First-principles data

According to r²SCAN+rVV10, the (0001) KNbTe2 surface in P6_3/mmc has a surface formation energy of 0.56 J m⁻².